Compound  Symmetry  System  Theory  DOS near E$_F$ (about ±0.4 eV) [states/eV per atom]
Y5Si3  P63/mcm  Rh substituting for Si, 1 in 12  r²SCAN  0.606